Simulation summary

LiCuHfSeS2 (Cmcm, no. 63) by r²SCAN → me* along a 0.24 m₀, electron effective mass along [001] 2.6 m₀, conduction-band effective mass along b 3.0 m₀